r2SCAN+rVV10 gives ZrCl4 on a suspended single layer of WS2 (adsorbed without dissociation, 0.72/nm²) a closest nonbonded contact between adsorbate Zr and surface S of 3.89 angstrom and a largest change in Zr–Cl bond distance upon adsorption of -0.005 angstrom.